HfTiCSb (space group P-6m2) was studied in r²SCAN, where its reflectance (450 nm) equals 40 %, its reflectance (550 nm) equals 56 %, its reflectance (633 nm) equals 56 % and its reflectance (650 nm) equals 56 %.
Within r²SCAN, BaZn2SbAs (space group P4/nmm) is found to have a shear modulus of 24.0 GPa, a Young's modulus of 62.7 GPa, a Poisson ratio of 0.31, a density of 6.32 g/cm³, a hydrostatic bulk modulus of 53.6 GPa and a universal anisotropy index of 0.98.